At the DFT (LDA) level, AuRbC2 (space group P4/mmm) shows a bulk modulus of 42 GPa.